Computed values

Within r²SCAN+U+rVV10, MoRbBr6 in C2/c is found to have a magnetic moment per atom of 0.12 μ_B/atom.

GaRhFe2 in F-43m was studied in DFT-r2SCAN, where its magnetic moment per atom equals 1.40 μ_B/atom.

CeCsTeS in P-6m2 was studied in r²SCAN+rVV10, where its magnetic moment per atom equals 0.00 μ_B/atom.

Al2Cr3B2 in Cmmm was studied in DFT-r2SCAN, where its magnetic moment per atom equals 0.00 μ_B/atom.

Within DFT-r2SCAN, AlCrMn2 in Fm-3m is found to have a magnetic moment per atom of 1.09 μ_B/atom.

Within r²SCAN+rVV10, C3H4Cl2CuN2S in P21/c is found to have a magnetic moment per atom of 0.00 μ_B/atom.

N2H8VF5 in Pnma was studied in r²SCAN+U+rVV10, where its magnetic moment per atom equals 0.00 μ_B/atom.

ReMgEu2O6 in P21/c was studied in DFT-r2SCAN, where its magnetic moment per atom equals 1.50 μ_B/atom.

VCs2Br4Cl2 in Fmmm was studied in r²SCAN+U+rVV10, where its magnetic moment per atom equals 0.11 μ_B/atom.

Within r²SCAN+rVV10, UPaCs2Se6 in Fm-3m is found to have a magnetic moment per atom of 0.00 μ_B/atom.

FrMoF6 in Immm was studied in r²SCAN+U, where its magnetic moment per atom equals 0.12 μ_B/atom.

ThNp3S4 in Cmmm was studied in DFT-r2SCAN, where its magnetic moment per atom equals 0.51 μ_B/atom.

Within DFT-r2SCAN, ScTiNi14 in P4/mmm is found to have a magnetic moment per atom of 0.44 μ_B/atom.

Tl2InMoF6 in Pmmn was studied in r²SCAN+U, where its magnetic moment per atom equals 0.30 μ_B/atom.

Within DFT-r2SCAN, KNpV2O8 in C2/m is found to have a magnetic moment per atom of 0.17 μ_B/atom.

Within DFT-r2SCAN, Co4ZrSc5 in P4/mmm is found to have a magnetic moment per atom of 0.00 μ_B/atom.

VOF in P21 was studied in r²SCAN+U, where its magnetic moment per atom equals 0.67 μ_B/atom.

Within r²SCAN+rVV10, Ce2NSCl2 in Pmc21 is found to have a magnetic moment per atom of 0.17 μ_B/atom.

Ce3TlRb3Se8 in R-3m was studied in r²SCAN+rVV10, where its magnetic moment per atom equals 0.12 μ_B/atom.

Ag2CuN4O12 in P-1 was studied in DFT-r2SCAN, where its magnetic moment per atom equals 0.05 μ_B/atom.

AuRhSr6Ba2 in Fm-3m was studied in DFT-r2SCAN, where its magnetic moment per atom equals 0.07 μ_B/atom.

Within r²SCAN+rVV10, C14H10Au2CuN6 in P21/c is found to have a magnetic moment per atom of 0.03 μ_B/atom.

PaLa2Cs2Se6 in C2/m was studied in r²SCAN+rVV10, where its magnetic moment per atom equals 0.09 μ_B/atom.

RbPbCo2Cl8 in R-3 was studied in r²SCAN+U+rVV10, where its magnetic moment per atom equals 0.56 μ_B/atom.

Within DFT-r2SCAN, CuGaRhO4 in Imma is found to have a magnetic moment per atom of 0.14 μ_B/atom.

Within r²SCAN+rVV10, Rb3Np2S7 in Cmmm is found to have a magnetic moment per atom of 0.00 μ_B/atom.

Within r²SCAN+U+rVV10, CrFeO2Cl2 in Pmm2 is found to have a magnetic moment per atom of 0.50 μ_B/atom.

AmCsS2 in R-3m was studied in r²SCAN+rVV10, where its magnetic moment per atom equals 1.50 μ_B/atom.

Within DFT-r2SCAN, CuLi6O4 in P42/nmc is found to have a magnetic moment per atom of 0.09 μ_B/atom.

Y2NpO6 in Immm was studied in DFT-r2SCAN, where its magnetic moment per atom equals 0.11 μ_B/atom.

Cs2Mn(SeO4)2·6H2O in P21/c was studied in r²SCAN+U, where its magnetic moment per atom equals 0.16 μ_B/atom.

Mn2ZnF6 in P42/mnm was studied in r²SCAN+U, where its magnetic moment per atom equals 0.00 μ_B/atom.